Computed values

* Ca3Ga2O6 (I4/mmm): DFT (r2SCAN) EFG tensor eigenvalue V_zz for Ga 2.63 ×10²¹ V/m², EFG asymmetry parameter η at the Ga site 0.00, Ga quadrupolar coupling constant C_Q (absolute value) 10.9 MHz, highest-frequency Ga NQR line 5.43 MHz
* MnPd4Sb (C2/m): DFT (r2SCAN) Mn-projected spin moment magnitude from a calculation with spin-orbit coupling 4.15 μB, net spin magnetic moment including spin–orbit interaction 4.38 μB per formula unit
* YSe2Cl2 (C2/m): r2SCAN+rVV10 shifted to the HSE06 gap refractive index n (λ → ∞) 2.17, ε_∞ 4.70, n(589 nm) 2.36, Δn (long-wavelength limit) 0.331, birefringence Δn at 589 nm 0.521, photon energy hν at the 1 per micron onset of direct absorption 2.86 eV
* SrMg3Ga (P2_1/m): DFT (r2SCAN) EFG tensor eigenvalue V_zz for Sr 3.84 ×10²¹ V/m², EFG asymmetry parameter η at the Sr site 0.16, Sr quadrupolar coupling constant C_Q (absolute value) 28.3 MHz, highest-frequency Sr NQR line 4.71 MHz, EFG tensor eigenvalue V_zz for Ga -2.88 ×10²¹ V/m², EFG asymmetry parameter η at the Ga site 0.49
* K2Be2F7 (C2/m): hybrid DFT (HSE06) theoretical spin-resolved band gap (one channel) 9.89 eV
* MgZn2IrO6 (R3): DFT (r2SCAN) electron band mass 1.50 m_e
* Zr2TiZn5 (I4/mmm): DFT (r2SCAN) d_NN(Ti–Zn) 2.65 angstrom, Zn–Zn nearest-neighbor distance 2.65 angstrom, d_NN(Zr–Zn) 2.85 angstrom
* BaAgTaS4 (P21/m): r2SCAN+rVV10 ΔH_f -1.28 eV per atom